First-principles data

HSE06 on r²SCAN geometries predicts that an O atom (bonded to 3 In; 3.64 Å from the defect) at an O vacancy (charge 0; the missing O was bonded to 1 In, 1 Ga and 2 Zn; nearest metals Ga at 1.5 Å, In at 1.9 Å, Zn at 2.4 Å, Zn at 2.5 Å and Zn at 3.6 Å) in low-density a-InGaZnO$_{4}$ (ρ = 5.24 g/cm³) (remark: such values missed their lab check; a learned potential made the glass) has a ¹⁷O quadrupolar coupling constant C_Q of 6.27 MHz.